DFT results

Experiment gives CuInSe2 (chalcopyrite, I-42d) an electron affinity of 4.58 eV (300 K). Within DFT (LDA), a (110)-oriented surface of chalcopyrite copper indium selenide [I-42d] (4.1 Å film) is found to have an electron affinity of 4.45 eV.
A nanosheet of PbSnI6 [R3] (1 layer) was studied in PBE+D3(BJ), where its mean distance to the nearest neighbour equals 2.944 Å, its height between the outermost atoms equals 3.481 Å and its lattice constant a equals 7.544 Å.
Measurements on InN (P63mc) find a = 3.548 Å (wurtzite, 298 K) and a density of 6810 kg/m³ (wurtzite, 300 K). Within DFT-r2SCAN, indium mononitride is found to have a lattice constant a of 3.548 Å, a lattice constant c of 5.722 Å, a density of 6.861 g/cm³, a mean distance to the nearest neighbour of 2.161 Å and a shortest distance between two atoms of 2.161 Å.
Within PET-OMat-S (machine-learned potential), Ge4Bi3SbTe10 [Pm] is found to have a highest zone-centre vibration of the computed cell of 169.9 cm⁻¹ and an energy of mixing from Ge2Sb2Te5 and Ge2Bi2Te5 in the Cm structure of 0.788 meV/atom.